DFT results

r²SCAN run on Li5IO6 (space group C2/m) finished: energy required to liberate one O2 molecule = 2.77 eV per molecule, mass of O2 liberated in step 1 per unit mass of starting material = 24.8 %
HSE06 run on TlAg4CuSe3 (space group C2/m) finished: calculated bandgap energy = 0.44 eV